Simulation summary

When AgAuCo$_{2}$Sn$_{4}$ in No. 12 is calculated with DFT-HSE06, the electronic density of states near the Fermi level (within about 0.4 eV) is 0.418 states/eV per atom.
We ran WC on a (001)-oriented surface of Fe$_{2}$Mn in No. 69 (d$_{slab}$ = 17.9 Å) and found that its calculated energy gap is 0.00 eV.